hexagonal La2O3(0001) hydroxylated to 10.0 OH groups/nm², C atom (in C2H5S; bonded to 3 H and C) of the adsorbed product of the step OH* + EtSH → SEt* + H2O, coverage = 0.83/nm2 / r2SCAN ΔSCF on r2SCAN+rVV10 geometries (remark: not checked against measurements; one of several forms of this termination; the surface is metastable, as it has a lower form; the product may have lower forms) / initial-state part of the C 1s shift (relative to C bonded to 3 H and C in gaseous EtSH) -0.49 eV
one Al atom filling a monovacancy 4.6 Å beneath the Pt(111) surface / rev-vdW-DF2 (remark: this method missed its lab check on pure metals) / ΔE_sub (Al from Al(s), Pt to Pt(s)) -2.85 eV
silicon in Fd-3m, no. 227, Ti solute atom at an Si lattice site, coherent TB on (111),, charge state 0 / r2SCAN (VASP) (remark: not checked against measurements) / segregation energy at the site closest to the fault plane (negative = bound) -0.028 eV / ΔE_seg (most favorable site near the fault, negative = segregation favored) -0.042 eV
an O dangling bond (backed by one Hf) near the interface of amorphous HfO2 on monolayer WSe2, 1.2 Å into the amorphous HfO2 from interface 1, total charge 0, reaction: O-H + H′2 → O-H′ + HH′ / RPBE (remark: one path at one site in one model; not checked against measurements) / reaction energy 0.00 eV
monoclinic hafnium oxide, Cu interstitial (Cu_i), charge +2, spin 1/2, about Ci symmetry, nucleus: Hf with 7 O at 2.03 to 2.25 Å, 3.78 Å from the atom with the most spin, mean of 2 alike / PBEsol on HSE06 geometries (remark: hardly checked against measurements for such a metal; the isotropic part lacks core polarization) / isotropic hyperfine coupling constant of ¹⁷⁷Hf 1.27 MHz / ¹⁷⁷Hf anisotropic hyperfine parameter b (A∥ = a + 2b) 0.77 MHz
amorphous-phase Si2N2O, one Ar atom / r2SCAN on r2SCAN+rVV10 geometries (remark: not checked against measurements; a learned potential made the glass) / permeation energy barrier ΔE_perm (top of the easiest pathway through the glass, with the free gas as zero), median value for 5 cells 5.13 eV
O-site N in amorphous Ga-Zn mixed oxide ([Ga]:[Zn] = 1:5), O site originally coordinated by two Zn at 1.88 and 1.90 Å and one Ga at 1.98 Å / HSE (remark: a learned potential made the glass; not checked against measurements, and a related check on crystals missed; a single hole may be bound too weakly; one site in one model; includes a lasting rearrangement of the glass) / (+/0) donor level below the conduction band 0.47 eV / (0/-) acceptor level below the conduction band 0.75 eV / (+/0) donor level above the valence band 2.10 eV / (0/-) acceptor level above the valence band 1.81 eV
reaction 3 Ni(CH2CHCH2)2(g) + H2(g) + SiH4(g) → Ni3Si(s) + 6 CH3CHCH2(g) / ωB97M(2) with measured sublimation enthalpies and rev-vdW-DF2's formation energy of the solid (remark: the same calculation in ωB97M-V missed its lab check) / ΔH_rxn(298 K) -3.50 eV
Me2NNH2 adsorbed on α-cristobalite SiO2(101) with 4.9 single silanols per nm², molecular adsorption, coverage 0.61 nm⁻² / r2SCAN+rVV10 / deformation energy of the surface 0.31 eV / deformation energy of the adsorbate 0.02 eV / interaction energy of the deformed adsorbate and surface -1.35 eV / nonlocal correlation contribution to the adsorption energy (dispersion) -0.18 eV
reduced-density amorphous InGaZnO4 (ρ = 5.24 g cm⁻³), O atom (bonded to 1 In, 1 Ga and 1 Zn; 2.73 Å from the defect) at interstitial H (charge -1; as a hydroxyl; nearest metals Ga at 2.5 Å, In at 2.6 Å, Zn at 2.8 Å, In at 3.0 Å and In at 3.1 Å) / LAK on r2SCAN geometries (remark: such values missed their lab check; a learned potential made the glass; metals trap two of the electrons, and in HSE06 such forms are almost never as stable as charge +1) / ¹⁷O quadrupole coupling constant (C_Q) 5.59 MHz
amorphous oxide of In and Ga in the atomic ratio 1:1, 12 O atoms (those within 4 Å of the defect) at an O vacancy (charge +2; the missing O was bonded to 2 In and 1 Ga; nearest metals In at 2.2 Å, In at 2.4 Å, Ga at 2.8 Å, Ga at 3.1 Å and Ga at 3.4 Å) / r²SCAN (remark: not checked against measurements; a learned potential made the glass; includes a lasting rearrangement of the glass; without the cell's charged background, about 0.2 eV higher per unit of positive charge) / mean initial-state O 1s core-level shift (CLS) in binding energy vs. the same atoms without the defect 0.19 eV
cobalt monosilicide in P213, no. 198, (201) surface, outer planes as cut: Si/Co/Co/Co at depths of 0.0/0.2/0.3/0.8 Å / r2SCAN+rVV10//rev-vdW-DF2 (remark: not checked against measurements) / work function 4.81 eV [experimental value: CoSi (P213): work function = 4.87 eV (polycrystal)]
product complex of the gas-phase protolysis Cu(iPr-amd) + HCOOH → Cu(HCOO) + HiPr-amd, singlet; HiPr-amd: N,N'-diisopropylacetamidine, iPr-amd: N,N'-diisopropylacetamidinate / PW6B95-D3(BJ)//ωB97X-D3(BJ) (remark: not checked against measurements) / ΔH_298 with respect to the isolated reactants -233.5 kJ mol⁻¹
NOI⁺ → I⁺ + NO in the gas phase / ωB97M-V//ωB97X-D3(BJ) (remark: not checked against measurements) / dissociation energy at 0 K 1.75 eV
zinc in place of an titanium atom in amorphous Ti42C17N41, arithmetic mean over sites / RPBE on r2SCAN geometries (remark: not checked against measurements; a learned potential made the glass) / E_sub with μ_Zn and μ_Ti set to the bulk elements 3.49 eV
clean α-Al2O3(0001) slab, surface Al atom (bonded to 3 O, and to F of the adsorbate; 0.5 Å above the adsorbate-free surface's top heavy atom; one of 2 alike) beside reacted SiF2 (split into Si (on O) and 2 × F (on Al)), coverage = 0.73/nm2 / PBEsol ΔSCF on r2SCAN+rVV10 geometries (remark: its lab check passed, but had no case like this; its calibration, in a metal, may not carry over; other products may be lower) / binding energy Eb of the aluminum 2p3/2 level with respect to the vacuum level of the surface without adsorbates (calibrated to one measured line) 78.18 eV
gas-phase reaction PMe2(OSiMe3) → PMe2 + OSiMe3 / r2SCAN-D4//PBE0-D3(BJ) (remark: not checked against measurements) / bond dissociation enthalpy, ΔH_298 388.5 kJ mol⁻¹
TMGa/W(110) (clean surface), coverage 0.88 per nm², reacted: split into GaCH3 (on W) and 2 × CH3 (on W), 2 Ga-C bonds opened / rev-vdW-DF2 (remark: the same calculation in r2SCAN+rVV10 missed its lab check; other products may be lower) / energy of reactive adsorption from the gas phase, negative for exothermic adsorption -3.68 eV
oxygen vacancy near the a-Hf0.5Zr0.5O2/a-SiO2 interface, z = 3.1 Å into a-SiO2 (z = 0 at interface 1), bonding neighbors: 2 Si / TASK (remark: one site in one model; a metastable level in HSE06; a nearby site is lower; a lower state of another sort isn't counted; not converged with the cell's size; the same calculation in HSE06 missed its lab check) / +2/+1 CTL referenced to the VBM of amorphous Hf0.5Zr0.5O2 2.66 eV
gaseous ZnMe(NHtBu), name: (tert-butylamido)(methyl)zinc / r2SCAN-D4//ωB97X-D3(BJ) (remark: not checked against measurements; the ion is at best metastable) / adiabatic electron affinity EA_ad -0.25 eV / vertical detachment energy of the anion 0.44 eV
amorphous In-Ga oxide (In:Ga = 1:5), O atom (bonded to 1 In and 2 Ga; 3.93 Å from the defect) at interstitial H (charge +1; as a hydroxyl; nearest metals Ga at 2.5 Å, Ga at 2.5 Å, Ga at 2.7 Å, Ga at 2.8 Å and Ga at 3.1 Å) / HSE06 on r2SCAN geometries (remark: such values missed their lab check; a learned potential made the glass) / ¹⁷O quadrupole coupling constant (C_Q) 5.90 MHz
*NH3 + *F → *NH2 + *HF on Ir(211) / harmonic transition-state theory on r2SCAN+rVV10//rev-vdW-DF2 (remark: the same calculation in rev-vdW-DF2 missed its lab check on barriers; a lower minimum lies just before the saddle) / lg(kf/s⁻¹) at 200 °C, site-normalised, unit coverages 3.9 / lg(kf/s⁻¹) at 300 °C, site-normalised, unit coverages 5.5 / lg(kf/s⁻¹) at 400 °C, site-normalised, unit coverages 6.6
gas-phase reaction CoCp(CO)(SMe2) → CoCp(CO) + Me2S / a collision-limit estimate on ωB97M-V//PBE0-D3(BJ) (remark: not checked against measurements; unsure, as CCSD(T) disagrees; a ground state's spin is unsure; at the collision or kT/h limit) / log₁₀ of the upper-bound high-pressure-limit rate coefficient in s⁻¹ at 200 °C 13.0 / log₁₀ of the upper-bound high-pressure-limit rate coefficient in s⁻¹ at 300 °C 13.1 / log₁₀ of the upper-bound high-pressure-limit rate coefficient in s⁻¹ at 400 °C 13.1
reaction MoCpN(CO)* → MoN(CO)* + (Cp)* on Mo(110) / harmonic transition-state theory on rev-vdW-DF2 (remark: this method missed its lab check on barriers; only an estimate, as no saddle converged) / 200 °C forward rate constant, log10(k/s⁻¹) -1.7 / 300 °C forward rate constant, log10(k/s⁻¹) 0.8 / 400 °C forward rate constant, log10(k/s⁻¹) 2.5 / common logarithm of the rate constant of the back reaction in s⁻¹ per site, at 300 °C and unit coverages 3.8
bare Cu(111) surface, ordered monolayer of the sulfonic acid C6H6O3S (R-SO3H → RSO3* + ½ H2, R = phenyl), coverage 3.64 molecules nm⁻², 1 per surface cell / BEEF-vdW on rev-vdW-DF2 geometries (remark: this kind of calculation missed its lab check; such changes were mostly too negative) / change in work function after coating (Δφ) -0.50 eV
rhodium silicide in Pnma, no. 62, suspended 0.47 nm diameter [010]-oriented nanowire, 4 atoms per unit cell, composition Rh2Si2, T = 300 K, transport along the wire axis / r²SCAN (remark: not checked against measurements; very sensitive to the Fermi level) / G_ball 1.71 G₀ / ballistic Landauer conductance per cross-sectional area G/A 0.751 ×10¹⁵ S/m² / specific ballistic conductance (G/A) divided by its bulk value 1.99 / σ/σ_bulk (same constant τ) 1.65
organosilica glass (SiCOH) with Si:CH3 = 3:1 (model composition Si30C10O55H30), reaction Si-O + NH3 → Si-NH2 + H-O of one molecule with one Si-O bond, precursor state, intact molecule beside a representative 1.6 Å bond in a 153° Si–O–Si bridge, target Si bound to 4 O, departing O to 2 Si / r2SCAN+rVV10 (remark: the glass is a bond-switching model) / leaving-group distance d(Si–O_lg) at the attacked Si 1.73 Å / separation between the Si under attack and the incoming molecule's N 1.92 Å / distance of the transferred hydrogen atom from the molecule's nitrogen atom 1.02 Å / O(leaving)–H(transferred) distance 2.40 Å
dissociative (e,2e) reaction of gas-phase SrF leading to F⁺ and atomic Sr / r2SCAN-D4//ωB97X-D3(BJ) (remark: not checked against measurements) / thermodynamic threshold (T = 0 K) 23.39 eV
NH3 adsorbed on GaN(0001), with H on three in four of the top Ga atoms, molecular adsorption, coverage 0.95 nm⁻² / HSE06-D3//r2SCAN+rVV10 (remark: not checked against measurements; the slab has an unscreened polarization field) / adsorption energy, negative when adsorption is favourable -2.01 eV
reaction Ni(acac)2(g) + SiH2Cl2(g) → NiSi(s) + 3 C2H2(g) + 4 CO(g) + 4 H2(g) + 2 HCl(g), acac: acetylacetonate / optB88-vdW//rev-vdW-DF2 (remark: this method missed its lab check, putting depositions too far uphill) / electronic energy of reaction 13.64 eV / Gibbs reaction energy at 200 °C, all gases at 1 bar each 4.60 eV / Gibbs reaction energy at 300 °C, all gases at 1 bar each 3.01 eV / Gibbs reaction energy at 400 °C, all gases at 1 bar each 1.42 eV
adsorbed CH2CCH on Al/Sc-terminated Al3Sc(111) / rev-vdW-DF2 / net adsorbate charge (Bader partitioning of the electron density) -2.13 e / adsorption-induced work function change at a coverage of one adsorbate per 1.16 nm² -0.12 eV / wavenumber of the stiffest harmonic adsorbate mode 2964 1/cm
Th at the coincidence interface of Ir(111) with O-terminated α-quartz SiO2(0001), one solute atom per 0.83 nm², matched at 13:4 surface cells, rotated by 13.9°, SiO2 strained by -0.4% and -0.4% / GGA-PBEsol (remark: the same calculation in r2SCAN missed its lab check; an idealized interface, with no sites tried inside the SiO2; the partner has distorted; the fracture surfaces are metastable; the bare oxygen-rich face may have a lower form) / change in Griffith work of interfacial separation per solute atom (Rice-Wang, negative if embrittling), solute on the iridium fracture surface 3.08 eV